Calculated properties

rhombohedral ZnGePAs (No. 160) by r²SCAN → density of electronic states g(E) within roughly 0.4 eV on either side of the Fermi level 0.209 states/eV per atom
hexagonal WMoN2 (No. 194), Ti_Mo, 1 in 8 by PBE → density of electronic states g(E) within roughly 0.4 eV on either side of the Fermi level 0.365 states/eV per atom
tetragonal Na4MnN2S (No. 123), neutral S_N, 32-atom cell by PBEsol → density of electronic states g(E) within roughly 0.4 eV on either side of the Fermi level 0.283 states/eV per atom
trigonal FePtNi (No. 156), under -1% of biaxial strain in the (0001) plane by PBEsol → density of electronic states g(E) within roughly 0.4 eV on either side of the Fermi level 0.932 states/eV per atom, spin polarization near E_F -54.29 %, maximum site-projected spin moment 2.839 Bohr magnetons
NbW2MoSe8 (P3m1), I substituting for Se (site 4 of 8), 1 in 24 by r²SCAN → density of electronic states g(E) within roughly 0.4 eV on either side of the Fermi level 0.263 states/eV per atom
trigonal Ta4Pt4S11ClSe4 (No. 156) by optB88-vdW → density of electronic states g(E) within roughly 0.4 eV on either side of the Fermi level 0.441 states/eV per atom
monoclinic SiC (No. 5) by PBE → density of electronic states g(E) within roughly 0.4 eV on either side of the Fermi level 0.193 states/eV per atom
CuPt-ordered In2AsSb, Se_Sb, 1 in 7 by PBEsol → density of electronic states g(E) within roughly 0.4 eV on either side of the Fermi level 0.146 states/eV per atom
IrPtSi2 (Cm), neutral Pt vacancy (site 3 of 3), 32-atom cell by PBEsol → density of electronic states g(E) within roughly 0.4 eV on either side of the Fermi level 0.173 states/eV per atom
cubic KNaVF6 (No. 216), Ta_V, 1 in 4 by PBEsol (remark: doubtful) → density of electronic states g(E) within roughly 0.4 eV on either side of the Fermi level 0.360 states/eV per atom, spin polarization near E_F 95.89 %
HfNbO4 (Pmmn) by r²SCAN (remark: doubtful) → density of electronic states g(E) within roughly 0.4 eV on either side of the Fermi level 0.508 states/eV per atom
orthorhombic Mo2C by PBEsol → density of electronic states g(E) within roughly 0.4 eV on either side of the Fermi level 0.556 states/eV per atom
rhombohedral Co3Ni2Si10 (No. 166), Au_Ni, 25% Au by r²SCAN → density of electronic states g(E) within roughly 0.4 eV on either side of the Fermi level 0.235 states/eV per atom
rhombohedral Ca2N (No. 166), C_N, 25% C by LDA → density of electronic states g(E) within roughly 0.4 eV on either side of the Fermi level 0.391 states/eV per atom
tetragonal CdO (No. 131) by PBE+U → density of electronic states g(E) within roughly 0.4 eV on either side of the Fermi level 0.112 states/eV per atom
InSnPBr (R3m), neutral Sn-on-P antisite, 28-atom cell by r²SCAN → density of electronic states g(E) within roughly 0.4 eV on either side of the Fermi level 0.345 states/eV per atom
cubic ThSc3As4 (No. 221), La_Th, 1 in 4 by TPSS → density of electronic states g(E) within roughly 0.4 eV on either side of the Fermi level 0.258 states/eV per atom
monoclinic HfWO5 (No. 6), Cl_O (site 5 of 5), 1 in 20 by LDA → density of electronic states g(E) within roughly 0.4 eV on either side of the Fermi level 0.074 states/eV per atom
rhombohedral Nb3CP2 (No. 155), As_P, 1 in 8 by r²SCAN (remark: doubtful) → density of electronic states g(E) within roughly 0.4 eV on either side of the Fermi level 0.584 states/eV per atom
rhombohedral Cd3MgSe4 (No. 166), neutral Va_Se (next to 6 Cd), 32-atom cell by PBEsol → density of electronic states g(E) within roughly 0.4 eV on either side of the Fermi level 0.120 states/eV per atom
rhombohedral Hf2Ti3CN4 (No. 160) by revPBE → density of electronic states g(E) within roughly 0.4 eV on either side of the Fermi level 0.355 states/eV per atom
hexagonal TaWSe4 (No. 187), neutral Va_Se (next to 3 Ta), 24-atom cell by optB88-vdW (remark: doubtful) → density of electronic states g(E) within roughly 0.4 eV on either side of the Fermi level 0.342 states/eV per atom
orthorhombic Si3C2Ge (No. 25), neutral Va_C (site 2 of 3), 24-atom cell by PBE → density of electronic states g(E) within roughly 0.4 eV on either side of the Fermi level 0.175 states/eV per atom
tetragonal SrZrIn6 (No. 123) by LAK → density of electronic states g(E) within roughly 0.4 eV on either side of the Fermi level 0.465 states/eV per atom
δ′-NbN (No. 194) by PBEsol → density of electronic states g(E) within roughly 0.4 eV on either side of the Fermi level 0.216 states/eV per atom
orthorhombic WTi3Si4 (No. 25), neutral Si_W, 32-atom cell by PBE → density of electronic states g(E) within roughly 0.4 eV on either side of the Fermi level 0.534 states/eV per atom
β-Ti by PBEsol → density of electronic states g(E) within roughly 0.4 eV on either side of the Fermi level 2.289 states/eV per atom
tetragonal CuAuSn (No. 139), neutral Au_Cu, 30-atom cell by r²SCAN → density of electronic states g(E) within roughly 0.4 eV on either side of the Fermi level 0.274 states/eV per atom
hexagonal VTaSe4 (No. 187), neutral Va_Se (next to 3 V), under -0.8% of biaxial strain in the (0001) plane, 24-atom cell by PBE+D3(BJ) → density of electronic states g(E) within roughly 0.4 eV on either side of the Fermi level 0.597 states/eV per atom
CSi3 (P-4m2), neutral C vacancy, 32-atom cell by PBE → density of electronic states g(E) within roughly 0.4 eV on either side of the Fermi level 0.236 states/eV per atom
monoclinic Co2PdNi4 (No. 12) by PBE → density of electronic states g(E) within roughly 0.4 eV on either side of the Fermi level 1.353 states/eV per atom, spin polarization near E_F -69.72 %, maximum site-projected spin moment 1.796 Bohr magnetons
rhombohedral GaAlPSb (No. 160), Ge_Ga, 1 in 7 by PBE → density of electronic states g(E) within roughly 0.4 eV on either side of the Fermi level 0.141 states/eV per atom